Computed values

Formula; Case; Method; Remark; Lower bound on log10 of the TiN(100):Si3N4 uptake-rate ratio at 250 °C; Lower bound on log10 of the TiN(100):Si3N4 uptake-rate ratio at 350 °C; Upper-bound log10 uptake-rate ratio TiN(100)/Si3N4 at 250 °C; Upper-bound log10 uptake-rate ratio TiN(100)/Si3N4 at 350 °C
bare TiN(100) versus amorphous Si3N4 with 4.3 NH2 and 4.3 NH per nm²; "initial uptake of tricarbonyl(trimethylenemethane)ruthenium after the inhibitor trichloro(propyl)silane (100 Pa; a full layer wherever it stays), precursor at 10 Pa"; transition-state theory on r2SCAN+rVV10 (no better than guessing on published processes); "this method missed its lab check on sticking probabilities; first steps on ideal surfaces, not a film's selectivity; one patch of a glass that a learned potential made; the limits are for a further step that takes 1 s or no time; the slab has a lower form; this approach missed its lab check on selectivity; uptake on Si3N4 is rough; uptake on TiN(100) is rough"; 11.6; 7.6; 12.7; 10.3